DFT results

| Crystal | Space group | Method | Compression modulus [GPa] |
|---|---|---|---|
| tetragonal Pd<sub>5</sub>Ag<sub>2</sub>Cu | I4/mmm | PBEsol | 176 |
| orthorhombic SrPbTi<sub>2</sub>O<sub>6</sub> | Pmm2 | MACE-MPA-0 (machine-learned potential) | 80 |
| Rb4Pd2AsP3 | Pm | MACE-MPA-0 (machine-learned potential) | 25 |
| trigonal Sc<sub>3</sub>InAl<sub>2</sub>N<sub>6</sub> | P-3m1 | PET-OMAD-S (machine-learned potential) | 217 |
| A15 Nb<sub>3</sub>Pt | Pm-3n | LDA | 237 |
| BaSrAuSb | F-43m | MACE-MPA-0 (machine-learned potential) | 27 |
| tetragonal Mo<sub>2</sub>Al | I4/mmm | PBEsol | 203 |
| tetragonal La<sub>2</sub>AsSe | P4/mmm | PET-OMAD-S (machine-learned potential) | 73 |